GW (G0W0 from PBE) gives SnSiC₂ [P-4m2] a calculated E_gap of 1.7 eV. HSE06@PBE gives MgZnSe₂ (magnesium zinc selenide) [P-4m2] a calculated minimum direct energy gap of 2.819 eV.